Simulation summary

When Zr2VN3 [P-3m1, no. 164] is calculated with MS2 (remark: doubtful), the density of states within about 0.2 eV of the Fermi level is 0.512 states/eV per atom.